DFT results

- Y2TiRh3 in P4/mmm, No. 123: hybrid DFT (HSE06) theoretical E_gap 0.00 eV
- NaCl-type cadmium selenide, -1% (001) biaxial strain: HSE12 (remark: doubtful) theoretical E_gap 0.74 eV; vs experiment: unstrained CdSe (hexagonal, P63mc): band gap = 1.7 eV
- Mo2GeSn in R-3m: HISS theoretical E_gap 0.00 eV
- Ta2NbV3AsP5 in Cm: hybrid DFT (HSE06) theoretical E_gap 0.00 eV
- BaPtAl3 in I4mm, No. 107, with the lattice vectors of BaPtSi3: DFT (LDA) theoretical E_gap 0.00 eV
- CsRbSn2O3 in C2, No. 5: hybrid DFT (HSE06) theoretical E_gap 2.18 eV
- HfSHBr in R3m, No. 160: r2SCAN+rVV10 theoretical E_gap 2.53 eV
- Al3AsSb2 in P3m1, No. 156: MS-PBEl theoretical E_gap 0.84 eV